rev-vdW-DF2 gives CH3C(C)CHC on Ru(0001) a net atoms-in-molecules (AIM) charge of the adsorbate of -0.96 e, a work function change upon adsorption at one adsorbate per 1.02 nm² of -0.51 eV and a largest harmonic frequency of the adsorbed species of 3041 1/cm.
rev-vdW-DF2 predicts that CH on the (111) surface of rhodium precovered with 4.0 iodine atoms per nm² (1.01 nm² cell) has a net atoms-in-molecules (AIM) charge of the adsorbate of -0.28 e, a work function shift upon adsorption of -0.04 eV and a largest harmonic frequency of the adsorbed species of 2951 1/cm.
rev-vdW-DF2 gives CHC on Ir(111) a net atoms-in-molecules (AIM) charge of the adsorbate of -0.43 e, a work function change upon adsorption at one adsorbate per 1.03 nm² of -0.38 eV and a largest harmonic frequency of the adsorbed species of 3148 1/cm.
r²SCAN+rVV10 gives AlMe3 adsorbed on Si(111), with one CH3 on each top Si atom (coverage 0.87 per nm², intact) a net QTAIM charge of the adsorbate of -0.01 e and a shift in the local vacuum level above the surface upon adsorption of 0.25 eV.
rev-vdW-DF2 predicts that Mo(110) with adsorbed cyclo-C(CH2CH3)CH2CH2CH2CHCH has a net atoms-in-molecules (AIM) charge of the adsorbate of -0.92 e, a work function change upon adsorption at one adsorbate per 1.12 nm² of -1.03 eV and a largest harmonic frequency of the adsorbed species of 3011 1/cm.
rev-vdW-DF2 predicts that Al(N(CH3)2) adsorbed on Al/Ni-terminated NiAl(110) precovered with 6.4 O per nm² (0.94 nm² cell) (remark: the search may have missed a lower arrangement of the layer) has a net atoms-in-molecules (AIM) charge of the adsorbate of 1.53 e, a work function shift upon adsorption of -0.88 eV and a largest harmonic frequency of the adsorbed species of 2982 1/cm.
r²SCAN+rVV10 gives HfCp(NMe2)3 adsorbed on bare Si0.5Ge0.5(100), with buckled dimers (p(2×2)) (coverage 0.82 per nm², intact) (remark: partly dissociated, with a bond stretched by over 18%; one random arrangement of the alloy; at best metastable, as a reacted form is lower in r2SCAN+rVV10) a net QTAIM charge of the adsorbate of -0.17 e and a shift in the local vacuum level above the surface upon adsorption of -1.09 eV.
r²SCAN+rVV10 predicts that MoCl5 adsorbed on the α-quartz SiO2 (0001) surface (9.7 geminal silanols nm⁻²) (coverage 0.70 per nm², intact) has a net QTAIM charge of the adsorbate of -0.04 e, a shift in the local vacuum level above the surface upon adsorption of 0.16 eV and an adsorbate spin magnetic moment from Hirshfeld partitioning (absolute value) of 0.98 μ_B.